HSE run on CaZnOS (P6₃mc), (112̄0) surface plane, 3.7 Å slab finished: E_surf = 0.64 J/m2
optPBE-vdW run on Ta₆Mo₅Co (Immm), (001) surface plane, 13.5 Å slab (remark: doubtful: it includes the strain energy of another functional's geometry) finished: E_surf = 2.88 J/m2
HSE run on HfRhCuZn (F4̄3m), (110) surface plane, 8.7 Å slab (remark: doubtful: it includes the strain energy of another functional's geometry) finished: E_surf = 1.52 J/m2
MACE-MPA-0 (machine-learned potential) run on Ca3La4 (I4/mmm), (101) surface, 11.1 Å film finished: E_surf = 0.65 J/m2
PET-MAD-S 1.6 (machine-learned potential) run on B₂NP (Pmn2₁), (100) surface plane, 7.2 Å slab finished: E_surf = 0.26 J/m2
EAM (force field) run on FePdNi₄ (C2/m), (110) surface plane, 9.6 Å slab finished: E_surf = 1.90 J/m2
PET-OMat-S (machine-learned potential) run on ScInAl₂N₄ (C2/m), (010) surface plane, 6.1 Å slab finished: E_surf = 1.82 J/m2
GGA-PBEsol run on MnNi₂Cu (I4/mmm), (100) surface plane, 3.6 Å slab finished: E_surf = 2.38 J/m2
r2SCAN+SOC run on Y5Au4Al (P4/mmm), (110) surface, 5.0 Å film finished: E_surf = 1.10 J/m2
r2SCAN+SOC run on IrCu₃ (R3̄m), (112̄0) surface plane, 6.5 Å slab (remark: doubtful: it includes the strain energy of another functional's geometry) finished: E_surf = 2.17 J/m2
DFT-LDA run on CaNiGe (P4/nmm), (100) surface plane, 6.2 Å slab (remark: doubtful: it includes the strain energy of another functional's geometry) finished: E_surf = 1.10 J/m2
r²SCAN run on α-NaVO₃ (C2/c), (110) surface plane, 13.8 Å slab finished: E_surf = 0.35 J/m2
HISS run on Sr₂AlGeP (P2₁/m), (010) surface plane, 8.5 Å slab (remark: doubtful: it includes the strain energy of another functional's geometry) finished: E_surf = 0.68 J/m2
GGA-PBEsol run on In₂GaP₂As (I4̄m2), (100) surface plane, 8.2 Å slab finished: E_surf = 0.65 J/m2
r2SCAN+SOC run on Cs₄BeP₂ (R3̄m), (101̄0) surface plane, 8.6 Å slab (remark: doubtful: it includes the strain energy of another functional's geometry) finished: E_surf = 0.30 J/m2
EAM (force field) run on Pt2Ag (P21/m), (100) surface, 8.1 Å film finished: E_surf = 1.16 J/m2
r²SCAN run on YScIn₂N₄ (I4̄m2), (100) surface plane, 7.1 Å slab finished: E_surf = 1.02 J/m2
SevenNet-0 (machine-learned potential) run on LaYAgAl (P4mm), (110) surface, 5.0 Å film finished: E_surf = 0.61 J/m2
MS1 run on ScSnO₂ (R3̄m), (112̄0) surface plane, 9.6 Å slab (remark: doubtful: it includes the strain energy of another functional's geometry) finished: E_surf = 1.17 J/m2
SevenNet-l3i5 (machine-learned potential) run on HfFeGe (P4/nmm), (001) surface plane, 12.4 Å slab finished: E_surf = 1.03 J/m2
GGA-PBEsol run on Ni₂AuCu₈ (C2/m), (001) surface plane, 5.5 Å slab finished: E_surf = 2.35 J/m2
r²SCAN run on BaGa₂Ge₂ (I4/mmm), (100) surface plane, 4.5 Å slab finished: E_surf = 0.64 J/m2
PET-OMat-S (machine-learned potential) run on Mg₂NiAg (P4/mmm), (110) surface plane, 6.5 Å slab finished: E_surf = 1.00 J/m2
MACE-MPA-0 (machine-learned potential) run on Pt₄Pd₄Bi (I4/mmm), (100) surface plane, 16.9 Å slab finished: E_surf = 1.55 J/m2
LDA+U+SOC run on Mg₅VO₆ (C2/m), (010) surface plane, 4.5 Å slab (remark: doubtful: it includes the strain energy of another functional's geometry) finished: E_surf = 2.34 J/m2
r2SCAN+rVV10 run on Pd2GeSi (P4mm), (110) surface, 9.6 Å film (remark: doubtful: it includes the strain energy of another functional's geometry) finished: E_surf = 1.00 J/m2
r2SCAN+SOC run on TaWMo₂P₄ (P3m1), (112̄0) surface plane, 6.4 Å slab (remark: doubtful: it includes the strain energy of another functional's geometry) finished: E_surf = 2.51 J/m2
HSE run on In₂Ga₂N₃As (Cm), (010) surface plane, 8.5 Å slab (remark: doubtful: it includes the strain energy of another functional's geometry) finished: E_surf = 0.46 J/m2
GGA-PBEsol run on RuSbAs (P21/c), (100) surface, 10.8 Å film finished: E_surf = 1.28 J/m2
r²SCAN run on HfAgZn (P6̄m2), (112̄0) surface plane, 11.3 Å slab finished: E_surf = 1.66 J/m2
MS1 run on Y5S6 (C2/m), (010) surface, 17.3 Å film (remark: doubtful: it includes the strain energy of another functional's geometry) finished: E_surf = 1.38 J/m2
PBEsol+D3 run on PbCdSnS₃ (P3m1), (112̄0) surface plane, 8.1 Å slab (remark: doubtful: it includes the strain energy of another functional's geometry) finished: E_surf = 0.68 J/m2